| Crystal | Symmetry | Theory | Calculated band gap of the monolayer [eV] |
|---|---|---|---|
| UOBr₂ | Cm | HSE06 hybrid DFT | 2.56 |
| UIrS₄ | P2/m | HSE06 hybrid DFT | 2.21 |